Calculations on an O atom (neighbours Zn at 1.93 Å (which has 4 O), Zn at 2.05 Å (4 O), In at 2.18 Å (6 O), In at 2.39 Å (6 O); 2.59 Å from the defect) at an O vacancy (charge 0; the missing O was bonded to 1 In, 1 Ga and 2 Zn; nearest metals Ga at 1.5 Å, Zn at 1.8 Å, In at 2.3 Å, Zn at 2.6 Å and Ga at 3.4 Å) in InGaZnO4 (amorphous, quench rate = 270 K/ps) with r2SCAN with half a core hole (remark: such values missed their lab check; a learned potential made the glass; the structure isn't a minimum in HSE06; includes a lasting rearrangement of the glass) yield a shift of the onset of the O K-edge absorption (relative to the same atom without the defect) of -0.41 eV and a shift of the centroid of the O K-edge absorption (relative to the same atom without the defect) of -0.42 eV.

With r2SCAN ΔSCF on r2SCAN+rVV10 geometries, we obtain for a C atom (bonded to 2 O and C) of intact adsorbed tBuCOOH on dried amorphous SiO2, with strained, exposed Si and 1.4 free OH per nm² (coverage 0.69 per nm²) (remark: its lab check passed, but had no case like this; one small patch, and a learned potential made the glass; the surface is metastable, as it has a lower form; at best metastable, as a reacted form is lower; less sure, as electrons probably drifted into a level that the hole pulls down) a core-level C 1s binding energy (from the vacuum level of the adsorbate-free surface, calibrated to one measured line) of 295.65 eV.

Calculations on a shorted capacitor of wurtzite AlN (0001) between MoO2-ended SrMoO3(001) electrodes (8 cation planes thick, cubic perovskite SrMoO3 strained to fit the film, single domain) with LDA on r2SCAN+rVV10 geometries (remark: the same calculation in r2SCAN+rVV10 missed its lab check; an electrode reconstructed; an interface reacted; sensitive to spin; includes any change in the interface's bonding) yield a change in the electron barrier on polarization switching (pointing away from the electrode minus toward it) of 1.20 eV.

With LAK + Landauer transport, we obtain for Cl solutes at the symmetric Σ3 (111)[1-10] tilt boundary in bcc Mo (substitutional solute on the Mo site, 5.82 atoms nm⁻²) (remark: the same calculation in r2SCAN missed its lab check on pure metals' clean boundaries; the solute changed the boundary's structure; may not be converged) a specific resistance added to the clean boundary's of 0.579 fΩ m², a specific resistance of 1.39 fΩ m², a mean electron reflection probability of 61.7 % and a Landauer conductance per area of 0.4450 ×10¹⁵ S/m².

With RPBE ΔSCF on r2SCAN+rVV10 geometries, we obtain for a surface Si atom (bonded to Si and 4 Ti, and to Si of the adsorbate; 0.2 Å above the adsorbate-free surface's top heavy atom) beside intact adsorbed SiH2(NEt2)2 on clean C54-TiSi2(001) slab (0.64 nm⁻² coverage) (remark: its lab check passed, but had no case like this; the thin slab distorts; the surface is metastable, as it has a lower form; partly dissociated, with a bond stretched by over 18%) a core-level Si 2p3/2 binding energy (from the Fermi level, calibrated to one measured line) of 99.25 eV and a core-level Si 2p3/2 binding-energy shift (relative to the substrate's own line) of 0.17 eV.

With HSE06 on r2SCAN+rVV10 geometries, we obtain for Zr replacing a host Hf atom at the head-to-tail 90° domain wall lying in the (011) plane of orthorhombic Hf0.5Zr0.5O2 (Pca2_1, No. 29) (a twin that exchanges b and c, by the operation (a,c,b), cations ordered in planes that alternate along a, charge 0, defect at (0, 0, 0) of the non-polar parent's cell, one defect per 75 Å² of wall, wall moving with oxygen staying in its cation tetrahedron) (remark: not checked against measurements) a barrier for the wall to step through the defect (easier direction) of 0.038 eV, a barrier for the wall to step through the defect (harder direction) of 0.048 eV, a highest overall climb for the wall to pass the defect (easier direction) of 0.046 eV, a highest overall climb for the wall to pass the defect (harder direction) of 0.050 eV and a barrier for the same area of wall without the defect of 0.041 eV.

Calculations on hexagonal lanthanum lead arsenide La5Pb3As (space group P63/mcm, hexagonal) (relaxed using the r2SCAN functional) with LAK (remark: its Fermi surface is small, so slight doping could change this greatly) yield a product ρλ of resistivity and mean free path (constant mean free path, along a) of 318 ×10⁻¹⁶ Ω m², a product ρλ of resistivity and mean free path (constant mean free path, along c) of 229 ×10⁻¹⁶ Ω m² and a product ρλ of resistivity and mean free path (constant mean free path, from the conductivity's mean over directions) of 282 ×10⁻¹⁶ Ω m².

With HSE06 on r2SCAN+rVV10 geometries, we obtain for a c-HfO2 (100) slab in vacuum (Fm-3m, 6 cation layers) (adsorbates: none, symmetry: constrained) (remark: not checked against measurements; keeps its phase only while its symmetry is held; the k-mesh can miss a band edge) an electron affinity (from the bulk band edge, mean of both faces) of 3.53 eV.

With B2GP-PLYP-D3(BJ)//ωB97X-D3(BJ), we obtain for the gas-phase dissociative ionization e⁻ + FeOCl2 → FeCl2⁺ + O + 2 e⁻ (remark: not checked against measurements; the double hybrid and the other functionals disagree; spin-contaminated) a thermochemical threshold energy at 0 K of 11.58 eV.

Calculations on Si–Ge bond scission in aqueous SiH2(GeH3)-GeH3, a molecular model of SiGe, by H2O with the aid of H3PO4 (3 additional explicit water molecules, 1 M etchant, direct pathway without adduct formation) with LC-ωPBE-D3(BJ)/SMD//B3LYP-D4 (remark: this method missed its lab check; ωB97M-V's barriers for Ge and SiGe are far above those from measured etch rates) yield a Gibbs energy barrier at 25 °C (largest rise from the reactants or any minimum reached first) of 145.2 kJ/mol and a log10 of the Eyring rate per bond in s⁻¹ (25 °C, 1 mol/L of etchant) of -12.6.

With HSE06 on r2SCAN geometries, we obtain for an O atom (bonded to 1 In and 3 Zn; 2.58 Å from the defect) at an O vacancy holding one H (charge -1; as H on metal; the missing O was bonded to 1 In and 2 Zn; nearest metals Zn at 1.6 Å, Zn at 1.9 Å, In at 2.0 Å, Zn at 3.0 Å and Zn at 3.1 Å) in amorphous In-Ga-Zn-O (In:Ga:Zn = 1:1:2) (remark: such values missed their lab check; a learned potential made the glass; it may ionize in a larger cell; metals trap two of the electrons, and in HSE06 such forms are almost never as stable as charge +1; the sign means little, as η is near 1) a quadrupole coupling C_Q of ¹⁷O of 2.06 MHz.

Calculations on nitrogen incorporated on the oxygen sublattice in alpha-Al2O3 (charge +2, spin 1/2, about C1 symmetry, nucleus: Al with 5 O at 1.85 to 1.99 Å and 1 N at 1.96 Å, 1.96 Å from the atom with the most spin) with DD-PBE0 on HSE06 geometries (remark: the isotropic part lacks core polarization) yield an isotropic ²⁷Al hyperfine coupling a of -20.9 MHz and an axial ²⁷Al hyperfine coupling b (A∥ = a + 2b) of 0.52 MHz.

Calculations on gaseous AuI2⁺ (triplet, cation of: gold diiodide) with B2GP-PLYP-D3(BJ)//ωB97X-D3(BJ) (remark: the singlet is spin-contaminated, so the true gap is probably about twice this; a ground state's spin is unsure) yield an electronic energy of the singlet relative to the triplet of 0.02 eV.

With rev-vdW-DF2//r2SCAN+rVV10, we obtain for the reaction HBr(g) → Br(surface) + 1/2 H2(g) on aluminum (110) surface, bare before adsorption, with 13.3 × 10¹⁴ Br atoms/cm² adsorbed (simulation cell with a 0.90 nm² cross-section parallel to the surface) (remark: r2SCAN+rVV10 missed its lab check; a rebuilt layer, which a real surface needn't reach) a mean reaction energy (from zero up to this coverage) of -1.40 eV.

With LAK on r2SCAN geometries, we obtain for a Ga atom (bonded to 5 O at 1.85 to 2.00 Å) in amorphous In-Ga oxide (In:Ga = 1:2) (defect-free, quenched sample 1) (remark: such values missed their lab check; a learned potential made the glass) a quadrupole coupling C_Q of ⁷¹Ga of -17.1 MHz.

With a collision-limit estimate on ωB97M(2)//PBE0-D3(BJ), we obtain for the gas-phase reaction BiEt → Bi + Et (remark: not checked against measurements) a log10 of an upper bound on the high-pressure rate constant in s⁻¹ (200 °C) of -0.6, a log10 of an upper bound on the high-pressure rate constant in s⁻¹ (300 °C) of 2.4 and a log10 of an upper bound on the high-pressure rate constant in s⁻¹ (400 °C) of 4.5.